First-principles data

| Formula | Symmetry | Case | Method | Remark | Result |
|---|---|---|---|---|---|
| InGaZnO₄ (amorphous, quench rate = 3 K/ps) | - | O atom (bonded to 1 In, 1 Ga and 1 Zn; 3.24 Å from the defect) at interstitial H (charge +1; as a hydroxyl; nearest metals In at 2.3 Å, Zn at 2.4 Å, Zn at 2.4 Å, Ga at 2.7 Å and In at 2.8 Å) | HSE06 on r2SCAN geometries | such values missed their lab check; a learned potential made the glass; includes a lasting rearrangement of the glass | quadrupole coupling C_Q of ¹⁷O 5.86 MHz |
| beta-Ga2O3 | C2/m | interstitial O next to interstitial O, in its lowest form at each charge | HSE06 | not checked against measurements | relaxation volume (charge -2, Fermi level at the valence band top) 14.9 Å³; relaxation volume (charge -2, Fermi level at the conduction band bottom) 0.1 Å³; slope of the formation energy with tensile biaxial strain in the (001) plane (charge -2, Fermi level at the valence band top) -158 meV/%; slope of the formation energy with tensile strain under uniaxial stress along [100] (charge -2, Fermi level at the valence band top) 4 meV/% |
| Mo–O bond cleavage in MoO₂(OH)-OMoO₂OH (a cluster model of MoO₃) by F⁻ in aqueous solution | - | microsolvated by 3 extra waters, 1 mol/L etchant, metal binds the entering ligand first | ωB97M-V/SMD//B3LYP-D4 | this method missed its lab check; the vibrations don't confirm a saddle; includes the metal's uptake of water; the metal may hold too few waters; forms with a further bridge, which can be much lower, were left out | electronic energy of the second transition state relative to the separated reactants (Mo-O breaks) -87.6 kJ/mol |
| dissociation step *AlH(CH₂CHCH₂) → *AlH + *CH₂CHCH₂ on the (110) facet of CoAl terminated by both Al and Co | - | - | RPBE//rev-vdW-DF2 | the barrier may be too low, as DFT didn't follow the whole path | activation barrier from the adsorbed reactant 0.98 eV |